r2SCAN with HSE06 band edges run on Mg2SiO4 (magnesium orthosilicate) (Fd-3m, no. 227), vacant oxygen site (VO) finished: transition level above valence band (+1/0) = 3.57 eV, transition level below conduction band (+1/0) = 3.41 eV, transition level above valence band (0/-1) = 6.82 eV, transition level below conduction band (0/-1) = 0.16 eV
DD-RSH-CAM run on CuFSeSr (P4/nmm, no. 129), vacant fluorine site (VF) finished: transition level above valence band (+1/0) = 2.21 eV, transition level below conduction band (+1/0) = 1.23 eV
DFT-HSE06 run on BaP10Si7 (P1, no. 1), vacant barium site (VBa) finished: transition level above valence band (+2/-1) = 0.59 eV, transition level below conduction band (+2/-1) = 0.79 eV, transition level above valence band (-1/-2) = 0.72 eV, transition level below conduction band (-1/-2) = 0.66 eV
r2SCAN with HSE06 band edges run on InAlP2 (I-42d), C on P's site finished: transition level above valence band (0/-1) = 0.05 eV, transition level below conduction band (0/-1) = 2.30 eV
r2SCAN with HSE06 band edges run on Ba2F10Mg3 (C2/m, no. 12), barium on the magnesium site (BaMg), lattice site 4i, frac. coords [0.43, 0, 0.55] finished: transition level above valence band (+1/0) = 2.79 eV, transition level below conduction band (+1/0) = 6.69 eV
r2SCAN with HSE06 band edges run on MgSSeZn (R3m, no. 160), samarium substitutional on zinc (SmZn) (remark: further charges may be stable; 4f levels left out) finished: transition level above valence band (+1/-1) = 2.93 eV, transition level below conduction band (+1/-1) = 0.09 eV
DFT-HSE06 run on InMg2N4Sb (Pmn2_1, no. 31), tin substitutional on indium (SnIn) finished: transition level above valence band (+1/0) = 2.21 eV, transition level below conduction band (+1/0) = 0.03 eV
r2SCAN+rVV10 with HSE06 band edges run on AuAlTe2 (Ibam), Te on Al's site finished: transition level above valence band (+1/0) = 0.45 eV, transition level below conduction band (+1/0) = 0.96 eV, transition level above valence band (0/-1) = 0.89 eV, transition level below conduction band (0/-1) = 0.51 eV
DFT-HSE06 run on monoclinic zirconia (P2_1/c, no. 14), defect pair of an yttrium substitutional on zirconium and an yttrium substitutional on zirconium (YZr–YZr) (remark: the host may rearrange around Y_Zr–Y_Zr(+1)) finished: transition level above valence band (+1/0) = 0.40 eV, transition level below conduction band (+1/0) = 4.81 eV
r2SCAN with HSE06 band edges run on GeS2 (germanium disulfide) (I-42d, no. 122), sulfur on the germanium site (SGe) finished: transition level above valence band (+2/+1) = 0.53 eV, transition level below conduction band (+2/+1) = 3.17 eV, transition level above valence band (+1/0) = 1.08 eV, transition level below conduction band (+1/0) = 2.62 eV, transition level above valence band (0/-1) = 2.16 eV, transition level below conduction band (0/-1) = 1.54 eV
DFT-HSE06 run on Ba3BrInSe4 (I4/mcm, no. 140), tin substitutional on indium (SnIn) (remark: further charges may be stable) finished: transition level above valence band (+1/-1) = 2.27 eV, transition level below conduction band (+1/-1) = 0.88 eV
DFT-HSE06 run on Y2Se3 (Fddd), interstitial Li finished: transition level above valence band (+1/0) = 2.05 eV, transition level below conduction band (+1/0) = 0.03 eV